## rhombohedral RbZn2(BO3)F2 (space group R32)
r2SCAN+rVV10 results
shear modulus: 29 GPa
Young's modulus: 70 GPa

## rhombohedral indium(III) selenide (space group R3m)
r2SCAN+rVV10 results
shear modulus: 16 GPa
Young's modulus: 41 GPa

## orthorhombic LaV2B6 (space group Immm)
DFT-PBE results
shear modulus: 176 GPa
Young's modulus: 414 GPa

## RhPd4Zn5 (space group P4/m), no spin
DFT (r2SCAN) results
shear modulus: 61 GPa
Young's modulus: 164 GPa